{"compound": "zinc-blende indium monoarsenide", "system": "indium-site tin, q = +1, n_def = 1 × 10²⁰ cm⁻³, no scattering by free carriers", "method": "HSE06 (partly with r2SCAN force constants) + T-matrix and Boltzmann transport", "remark": "the same calculation in r2SCAN missed its lab check on dopants that give free carriers; the defect's scattering is probably a little low", "mean phonon-defect scattering rate at 0.5 THz (force-constant perturbation only) [ns⁻¹]": 0.0048, "mean phonon-defect scattering rate at 1 THz (force-constant perturbation only) [ns⁻¹]": 0.14, "mean phonon-defect scattering rate at 1.5 THz (force-constant perturbation only) [ns⁻¹]": 4.5, "mean phonon-defect scattering rate at 2 THz (force-constant perturbation only) [ns⁻¹]": 13}
{"compound": "wurtzite AlN", "space_group": "P63mc", "system": "As on N's site, charge +2, 2 unpaired electrons, no free-carrier scattering, 1e20 defects/cm³", "method": "HSE06 (partly with r2SCAN force constants) + T-matrix and Boltzmann transport", "remark": "the same calculation in r2SCAN missed its lab check on dopants that give free carriers; the defect's scattering is probably a little low; leaves out scattering by the defect's spin or reorientation; rough, as its electronic state depends on the k-points", "mean phonon-defect scattering rate at 2 THz (force-constant perturbation only) [ns⁻¹]": 13, "mean phonon-defect scattering rate at 3 THz (force-constant perturbation only) [ns⁻¹]": 160, "mean phonon-defect scattering rate at 4 THz (force-constant perturbation only) [ns⁻¹]": 220, "mean phonon-defect scattering rate at 6 THz (force-constant perturbation only) [ns⁻¹]": 270, "mean phonon-defect scattering rate at 8 THz (force-constant perturbation only) [ns⁻¹]": 180, "mean phonon-defect scattering rate at 12 THz (force-constant perturbation only) [ns⁻¹]": 190}